Calculated properties

formula	symmetry	system	functional	remark	substitutional energy [eV]
Hf3Te2	I4/mmm	Fe substituting for Hf (13-fold site), 1 in 15	PET-OMat-S (machine-learned potential)	doubtful: it includes the strain energy of another functional's geometry	1.6